Simulation summary

| Crystal | Symmetry | System | Method | Theoretical largest gap near E_F [eV] | Theoretical HOMO-LUMO gap [eV] |
|---|---|---|---|---|---|
| LaHCl₂ | P6₃/mmc | point defect Va_La⁰, 32-atom cell | r²SCAN+D3(BJ) | 1.968 | 1.968 |